| Crystal | Space group | Case | Method | Remark | Highest phonon wavenumber at q = 0 (without LO–TO splitting) [cm⁻¹] |
|---|---|---|---|---|---|
| AlZn3 | #166 | +3% equibiaxial strain in (0001) | PET-OMat-S (machine-learned potential) | without LO-TO splitting | 265 |
| Ba2OsBiO6 | #148 | ε_[1-100] = -1.5%, uniaxial | DFT (r2SCAN) | not the ground state; doubtful: the cells may differ in a second way, such as a distortion that only some of them made, so their differences needn't come from the stated change; without LO-TO splitting | 734 |